* Mg1 Ni1 Rh1 Sb1 in F-43m: DFT-r2SCAN bulk modulus 144 GPa